First-principles data

trigonal Ti5HfCN5 (#156) / HSE03 / calculated Eg: 0.00 eV
tetragonal V2Al intermetallic (#139) / DFT-LDA / calculated Eg: 0.00 eV
SiSn (P-6m2), +1% biaxial strain in the (0001) plane / TM (remark: doubtful: the gap is so narrow that the bands may be crossed or inverted) / calculated Eg: 0.12 eV
trigonal ZrSn3S7Se (#156), applied [11-20]–[1-100] shear of +1.12% / r2SCAN50 / calculated Eg: 3.81 eV
orthorhombic magnesium cadmium zinc sulfide (MgCdZn2S4) (#38) / evGW@r2SCAN / calculated Eg: 3.69 eV
tetragonal magnesium zinc tin arsenide (MgZnSn2As4) (#82), +2% biaxial strain in (100), no Poisson relaxation / HSE06 hybrid DFT / calculated Eg: 0.72 eV
orthorhombic magnesium zinc oxide (MgZnO2) (#65), (001)-plane biaxial strain: +1.5% / SCAN / calculated Eg: 2.42 eV [expt.: Mg0.5Zn0.5O (alloy): band gap 4.5 eV (film)]
trigonal iron aluminum germanide (Fe3Al2Ge) (#164), fixed Fe3Al2Si cell / DFT-LDA / calculated Eg: 0.00 eV
TiZnGa2 (P4/mmm) / HSE06 hybrid DFT / calculated Eg: 0.00 eV
orthorhombic ZrSi2C3 (#44), +3% [010] uniaxial strain, lateral dimensions fixed / HSE06 hybrid DFT / calculated Eg: 1.15 eV
tetragonal YRu2SiP (#107) / DFT-LDA / calculated Eg: 0.00 eV
CaYIr3Rh (R3m) / HSE06 hybrid DFT / calculated Eg: 0.00 eV